| Crystal | Symmetry | System | Theory | Remark | Surface energy γ [J/m²] |
|---|---|---|---|---|---|
| KHgSb(11-20) slab | P6₃/mmc | slab thickness = 4.8 Å | revPBE+D3(BJ) | doubtful: it includes the strain energy of another functional's geometry | 0.5 |